[rev-vdW-DF2] BH2I/Mo(321) (remark: this method missed its lab check): adsorption energy (negative if bound) = -3.35 eV, formation energy (against BH3(g), HI(g) and H2(g)) = -4.05 eV
[r²SCAN+rVV10] TiF4 adsorbed on Ru(0001), with a quarter layer of O in hcp hollows (2×2), coverage 0.99 per nm², intact (remark: not checked against measurements; a bond of the surface opens): adsorption energy (negative if bound) = -1.17 eV
[r²SCAN+rVV10] tricarbonyl(1,3-cyclohexadiene)ruthenium adsorbed on amorphous SiO2 with 2.1 OSiMe3 and 2.1 OH per nm², molecularly adsorbed at 0.69 per nm² (remark: not checked against measurements; one small patch, and a learned potential made the glass; the surface is metastable, as it has a lower form): adsorption energy (negative if bound) = -0.79 eV
[HSE06-D3//r²SCAN+rVV10] ScCp3 adsorbed on hydroxylated α-Al2O3(0001), with 15.3 bridging OH per nm², molecularly adsorbed at 0.73 per nm² (remark: not checked against measurements): adsorption energy (negative if bound) = -1.00 eV
[RPBE-D3//r²SCAN+rVV10] SF4(ads) on a-HfO2, OH site density 6.7 /nm², molecularly adsorbed at 0.84 per nm² (remark: not checked against measurements; one small patch, and a learned potential made the glass): adsorption energy (negative if bound) = -0.53 eV
[CCSD(T)-corrected RPA+rSE//r²SCAN+rVV10] HF adsorption on Si(100)-2×1 with a single Br on each atom of every dimer, molecularly adsorbed at 0.85 per nm² (remark: not checked against measurements): adsorption energy (negative if bound) = -0.13 eV
[RPBE//rev-vdW-DF2] RhCp(CO)2 adsorbed on Rh(111) precovered with 5.7 NH per nm², 1.57 nm² cell (remark: the same calculation in rev-vdW-DF2 missed its lab check on clean surfaces): adsorption energy (negative if bound) = -0.48 eV
[rev-vdW-DF2] HF adsorbate on CoSi2(111), Si-terminated (remark: this method missed its lab check): adsorption energy (negative if bound) = -0.23 eV
[RPA@PBEsol//r²SCAN+rVV10] PH3/β-Si3N4(0001) with 6.0 NH2 and 6.0 NH per nm², molecularly adsorbed at 0.67 per nm² (remark: not checked against measurements): adsorption energy (negative if bound) = -0.15 eV
[RPBE-D3//r²SCAN+rVV10] CF2 on amorphous Si2N2O with 1.7 NH2/nm², 3.4 OH/nm² and 3.4 NH/nm², molecularly adsorbed at 0.85 per nm² (remark: not checked against measurements; one small patch, and a learned potential made the glass; the surface is metastable, as it has a lower form; at best metastable, as a reacted form is lower in r2SCAN+rVV10): adsorption energy (negative if bound) = -0.61 eV
[rev-vdW-DF2] AlHMe2 adsorbed on bare cubic TaN(100), distorted, molecularly adsorbed at 0.65 per nm² (remark: the same calculation in r2SCAN+rVV10 missed its lab check; the thin slab distorts; counts from the monomer, though the vapour can be largely dimers; the surface is metastable, as it has a lower form): adsorption energy (negative if bound) = -2.50 eV
[optB88-vdW//rev-vdW-DF2] Al(EtCp)Cl2 adsorbed on Al/Ni-terminated NiAl(110) (remark: the same calculation in rev-vdW-DF2 missed its lab check): adsorption energy (negative if bound) = -1.85 eV, formation energy (against Al(s), CH4(g), HCl(g) and H2(g)) = 2.63 eV
[HSE06-D3//r²SCAN+rVV10] MoO2Cl2 + bare rutile SnO2(110) system, molecularly adsorbed at 0.78 per nm² (remark: not checked against measurements; partly dissociated, with a bond stretched by over 18%; depends on the slab's thickness; at best metastable, as a reacted form is lower in r2SCAN+rVV10; a bond of the surface opens): adsorption energy (negative if bound) = -2.13 eV
[RPBE-D3//r²SCAN+rVV10] ZrCp(NMe2)3 adsorbed on Ge(100)-(2×1), with one Cl on each dimer atom, molecularly adsorbed at 0.78 per nm² (remark: not checked against measurements; the gap nearly closes, so it's sensitive to the cell and method; at best metastable, as a reacted form is lower in r2SCAN+rVV10): adsorption energy (negative if bound) = -0.63 eV
[rev-vdW-DF2] MoOCl4 on a (2×2)-O overlayer at fcc hollows on Ir(111), θ_O = 1/4 ML, molecularly adsorbed at 0.98 per nm² (remark: not checked against measurements; at best metastable, as a reacted form is lower in r2SCAN+rVV10): adsorption energy (negative if bound) = -1.82 eV
[vdW-DF2] SnMe(NMe2)3 adsorbed on bare Cu(111), molecularly adsorbed at 0.67 per nm² (remark: the same calculation in r2SCAN+rVV10 missed its lab check; at best metastable, as a reacted form is lower in r2SCAN+rVV10): adsorption energy (negative if bound) = -1.42 eV